First-principles data

| formula | system | theory | Bader charge of the reacting Cu atom at the transition state [e] | Bader charge of the reacting Si atom at the transition state [e] | Bader charge of the reacting N atom at the transition state [e] |
|---|---|---|---|---|---|
| clean (111) surface of copper | reaction SiMe2(tBu)(NMe2) → SiMe2(tBu)* + NMe2* (SiMe2(tBu)(NMe2) = (tert-butyl)(dimethylamino)dimethylsilane), simulation cell cross-section 0.88 nm² | r²SCAN+rVV10 | 0.20 | 2.26 | -1.06 |